Simulation summary

tetragonal CaY3Pt4 (I4/mmm) by r2SCAN → ΔEf -1.21 eV per atom
rhombohedral Rb3Y3PuO8 (R-3m) by r²SCAN+U → ΔEf -3.11 eV per atom